ferroelectric LiTaO₃, Nb replacing Ta by DFT-r2SCAN => closest niobium–oxygen distance, charge state +3 1.83 Å, Nb off-site displacement, q = +3 0.40 Å, closest niobium–oxygen distance, charge state -1 1.92 Å, Nb off-site displacement, q = -1 0.05 Å